| Crystal | Space group | System | Functional | Density of states N(E) averaged over approximately EF ± 0.2 eV [states/eV per atom] | Spin polarisation in the vicinity of the Fermi level [%] | Maximum local spin moment [μ_B] |
|---|---|---|---|---|---|---|
| CoPd2 | C2/m | (100) surface plane, 19.4 Å film | HSE06 | 0.299 | -28.14 | 2.504 |